* MnAu<sub>4</sub> (I4/m, tetragonal): r²SCAN magnetic moment 0.87 Bohr magnetons per atom [measured: saturation moment per atom = 0.83 μB (Ni4Mo type, extrapolated to 0 K)]
* ScAsS (Pnma, orthorhombic): r²SCAN magnetic moment 0.00 Bohr magnetons per atom
* AgCo7Ge8Te8 (P1): r²SCAN (remark: the magnetic order is undecided) magnetic moment 0.02 Bohr magnetons per atom
* Y<sub>4</sub>CuTe (Pnma, orthorhombic): r2SCAN+rVV10 (remark: the magnetic order is undecided) magnetic moment 0.24 Bohr magnetons per atom